Simulation summary

| formula | symmetry | system | theory | remark | result |
|---|---|---|---|---|---|
| monoclinic HfO2 | P21/c | C on O's site, threefold O site, charge -2, no free-carrier scattering, averaged over directions | PBEsol (partly with r2SCAN force constants) + T-matrix and Boltzmann transport | the same calculation in r2SCAN missed its lab check on dopants that give free carriers; the defect's scattering is probably a little low; the host's anharmonic force constants fit less well than usual | 300 K lattice thermal conductivity at a defect density of 1E17 cm-3 13.1 W m⁻¹ K⁻¹; κL at 300 K with 1 × 10¹⁸ defects/cm³ 13.1 W m⁻¹ K⁻¹; κL at 300 K with 1 × 10¹⁹ defects/cm³ 12.8 W m⁻¹ K⁻¹; lattice thermal conductivity (LTC) with 1 × 10^20 defects/cm^3 at T = 300 K 10.9 W m⁻¹ K⁻¹; phononic thermal conductivity at 300 K with 1 × 10²¹ defects per cubic centimetre 6.27 W m⁻¹ K⁻¹ |
| 4H-SiC | P63mc | Be on C's site, 4H polytype, quasi-cubic (k) C site, charge +4, Be relaxed off the site, like an interstitial beside a vacancy, no free-carrier scattering, 1e20 defects/cm³, averaged over directions | HSE06 (partly with r2SCAN force constants) + T-matrix and Boltzmann transport | the same calculation in r2SCAN missed its lab check on dopants that give free carriers; the defect's scattering is probably a little low; from a small supercell, whose images affect the defect strongly | lattice thermal conductivity at 300 K with defect scattering from force-constant changes only 197 W m⁻¹ K⁻¹ |
| α-Al2O3 | R-3c | P on O's site, neutral, 1 unpaired electron, 1e20 defects/cm³, averaged over directions | r2SCAN + T-matrix and Boltzmann transport | this method missed its lab check; leaves out scattering by the defect's spin or reorientation | lattice thermal conductivity at 300 K with a boundary scattering length of 20 nm 10.6 W m⁻¹ K⁻¹; lattice thermal conductivity at 300 K with a boundary scattering length of 100 nm 16.5 W m⁻¹ K⁻¹; lattice thermal conductivity at 300 K with a boundary scattering length of 1000 nm 24.3 W m⁻¹ K⁻¹ |
| B3 AlP | - | In_Al defect, electrically neutral | PBEsol (partly with r2SCAN force constants) + T-matrix and Boltzmann transport | the same calculation in r2SCAN missed its lab check | 300 K lattice thermal conductivity at a defect density of 1E17 cm-3 82.1 W m⁻¹ K⁻¹; κL at 300 K with 1 × 10¹⁸ defects/cm³ 78.1 W m⁻¹ K⁻¹; κL at 300 K with 1 × 10¹⁹ defects/cm³ 64.3 W m⁻¹ K⁻¹; lattice thermal conductivity (LTC) with 1 × 10^20 defects/cm^3 at T = 300 K 39.8 W m⁻¹ K⁻¹; phononic thermal conductivity at 300 K with 1 × 10²¹ defects per cubic centimetre 15.1 W m⁻¹ K⁻¹ |
| tetragonal rutile SnO2 | - | B_Sn defect, q = -1, B relaxed into a vacancy–B_i-like complex, phonon–electron scattering omitted, n_def = 1 × 10^20 cm^-3 | HSE06 (partly with r2SCAN force constants) + T-matrix and Boltzmann transport | the same calculation in r2SCAN missed its lab check on dopants that give free carriers; the defect's scattering is probably a little low | κ_lat perpendicular to c at 300 K 24.4 W m⁻¹ K⁻¹; lattice contribution to the thermal conductivity in the c direction at 300 K 33.7 W m⁻¹ K⁻¹ |
| zinc-blende AlAs | F-43m | Sb_Al defect, neutral charge state, defect density 1×10²⁰ cm⁻³ | HSE06 (partly with r2SCAN force constants) + T-matrix and Boltzmann transport | the same calculation in r2SCAN missed its lab check; from a small supercell, whose images affect the defect strongly; the force constants are rough | κL (300 K, defect mass perturbation only) 41.1 W m⁻¹ K⁻¹; lattice thermal conductivity at 300 K with defect scattering from force-constant changes only 26.0 W m⁻¹ K⁻¹ |
| zinc-blende GaSb | - | Ge_Sb defect, q = -1, without phonon-carrier scattering | PBEsol (partly with r2SCAN force constants) + T-matrix and Boltzmann transport | the same calculation in r2SCAN missed its lab check on dopants that give free carriers; the defect's scattering is probably a little low; the host's gap nearly or wholly closes in this functional | 300 K lattice thermal conductivity at a defect density of 1E17 cm-3 29.9 W m⁻¹ K⁻¹; κL at 300 K with 1 × 10¹⁸ defects/cm³ 29.9 W m⁻¹ K⁻¹; κL at 300 K with 1 × 10¹⁹ defects/cm³ 29.4 W m⁻¹ K⁻¹; lattice thermal conductivity (LTC) with 1 × 10^20 defects/cm^3 at T = 300 K 25.6 W m⁻¹ K⁻¹; phononic thermal conductivity at 300 K with 1 × 10²¹ defects per cubic centimetre 14.7 W m⁻¹ K⁻¹ |
| wurtzite ZnO | - | Fe_Zn defect, defect conc. 1E20/cm3, q = +1, 5 unpaired e⁻, directional avg., excl. free-carrier scattering | r2SCAN + T-matrix and Boltzmann transport | this method missed its lab check on dopants that give free carriers; leaves out scattering by the defect's spin or reorientation | κL (300 K, defect mass perturbation only) 47.8 W m⁻¹ K⁻¹ |
| wurtzite AlN | P63mc | Mg on Al's site, charge -1, no free-carrier scattering, averaged over directions | PBEsol (partly with r2SCAN force constants) + T-matrix and Boltzmann transport | the same calculation in r2SCAN missed its lab check on dopants that give free carriers; the defect's scattering is probably a little low | 300 K lattice thermal conductivity at a defect density of 1E17 cm-3 313 W m⁻¹ K⁻¹; κL at 300 K with 1 × 10¹⁸ defects/cm³ 312 W m⁻¹ K⁻¹; κL at 300 K with 1 × 10¹⁹ defects/cm³ 304 W m⁻¹ K⁻¹; lattice thermal conductivity (LTC) with 1 × 10^20 defects/cm^3 at T = 300 K 251 W m⁻¹ K⁻¹; phononic thermal conductivity at 300 K with 1 × 10²¹ defects per cubic centimetre 133 W m⁻¹ K⁻¹ |
| monoclinic ZrO2 | P2_1/c | Sb_Zr defect, charge state +1, free-carrier scattering neglected, defect concentration 1×10²⁰ cm⁻³, lattice parameters a < b < c | PBEsol (partly with r2SCAN force constants) + T-matrix and Boltzmann transport | the same calculation in r2SCAN missed its lab check on dopants that give free carriers; the defect's scattering is probably a little low; the host's anharmonic force constants fit less well than usual | κL along a at 300 K 8.65 W m⁻¹ K⁻¹; lattice contribution to the thermal conductivity along [010] at 300 K 10.4 W m⁻¹ K⁻¹; lattice thermal conductivity perpendicular to the ab plane at 300 K 7.88 W m⁻¹ K⁻¹ |
| β-Si3N4 | - | Ta_Si defect, charge state +1, free-carrier scattering neglected, directionally averaged | HSE06 (partly with r2SCAN force constants) + T-matrix and Boltzmann transport | the same calculation in r2SCAN missed its lab check on dopants that give free carriers; the defect's scattering is probably a little low; this method makes the pure crystal's conductivity far too high | 300 K lattice thermal conductivity at a defect density of 1E17 cm-3 203 W m⁻¹ K⁻¹; κL at 300 K with 1 × 10¹⁸ defects/cm³ 190 W m⁻¹ K⁻¹; κL at 300 K with 1 × 10¹⁹ defects/cm³ 138 W m⁻¹ K⁻¹; lattice thermal conductivity (LTC) with 1 × 10^20 defects/cm^3 at T = 300 K 59.7 W m⁻¹ K⁻¹ |
| wurtzite BeO | - | Ge_Be defect, q = +2, defect density 1×10²⁰ cm⁻³, without phonon-carrier scattering | PBEsol (partly with r2SCAN force constants) + T-matrix and Boltzmann transport | the same calculation in r2SCAN missed its lab check on dopants that give free carriers; the defect's scattering is probably a little low | κ_lat perpendicular to c at 300 K 157 W m⁻¹ K⁻¹; lattice contribution to the thermal conductivity in the c direction at 300 K 159 W m⁻¹ K⁻¹ |
| β-Ga2O3 | - | P_O defect, O site (CN = 3, 2 tetrahedral Ga neighbors), Q = -1, P off-site after relaxation, w/o free-carrier scattering, defect conc. 1E20/cm3, directional avg. | PBEsol (partly with r2SCAN force constants) + T-matrix and Boltzmann transport | the same calculation in r2SCAN missed its lab check on dopants that give free carriers | κL (300 K, defect mass perturbation only) 16.8 W m⁻¹ K⁻¹ |
| wurtzite GaN | P63mc | interstitial Cu, charge +1, no free-carrier scattering, 1e20 defects/cm³ | r2SCAN + T-matrix and Boltzmann transport | this method missed its lab check on dopants that give free carriers; the defect's scattering is probably a little low | κ_lat perpendicular to c at 300 K 109 W m⁻¹ K⁻¹; lattice contribution to the thermal conductivity in the c direction at 300 K 107 W m⁻¹ K⁻¹ |
| zinc-blende InAs | F-43m | C on As's site, charge -1, no free-carrier scattering | r2SCAN + T-matrix and Boltzmann transport | this method missed its lab check on dopants that give free carriers; the defect's scattering is probably a little low; the host's gap nearly or wholly closes in this functional | 300 K lattice thermal conductivity at a defect density of 1E17 cm-3 24.2 W m⁻¹ K⁻¹; κL at 300 K with 1 × 10¹⁸ defects/cm³ 24.1 W m⁻¹ K⁻¹; κL at 300 K with 1 × 10¹⁹ defects/cm³ 23.1 W m⁻¹ K⁻¹; lattice thermal conductivity (LTC) with 1 × 10^20 defects/cm^3 at T = 300 K 17.9 W m⁻¹ K⁻¹; phononic thermal conductivity at 300 K with 1 × 10²¹ defects per cubic centimetre 9.06 W m⁻¹ K⁻¹ |
| cubic GaAs | - | H_As defect, 1×10²⁰ cm⁻³ defects in the +2 charge state, H displaced from the lattice site on relaxation, without phonon–carrier scattering | r2SCAN + T-matrix and Boltzmann transport | this method missed its lab check on dopants that give free carriers; rough, as an atom is too loosely held to be harmonic | κL (300 K, defect mass perturbation only) 34.8 W m⁻¹ K⁻¹ |